TbAgTe₂ in P-42₁m, No. 113 was studied in HSE (remark: not the ground state), where its calculated energy band gap equals 1.49 eV. A neutral vacant hafnium site in HfZrCS in P-3m1, No. 164 (32-atom cell, chemical potentials of the pure elements) was studied in GGA-PBEsol, where its energy of formation equals 4.75 eV. Sb substituting for Si (site 3 of 9) in SnSi3 in P3m1 (1 in 27) was studied in HSE, where its density of states within about 0.4 eV of the Fermi energy equals 0.152 states/eV per atom. Gd substituting for Ta in 2H-TaS2 in P63/mmc (12.5% Gd) was studied in rVV10+SOC, where its density of states within about 0.4 eV of the Fermi energy equals 0.532 states/eV per atom, its net μ_spin per cell equals 6.986 μB, its max. atomic spin moment ms equals 6.714 μB and its largest absolute orbital contribution to an atom's magnetic moment equals 0.016 μB.